Simulation summary

hydrogen-occupied oxygen vacancy (one H) in amorphous InGaZnO₄, mean over sites by HSE06 (remark: a learned potential made the glass; not checked against measurements; in r2SCAN it would probably ionise first at some sites) → lowest activation energy for one-step transfer of H from metal to oxygen forming OH, charge +1 1.33 eV, ΔE‡ of the lowest-barrier H hop among metals, defect charge +1 1.88 eV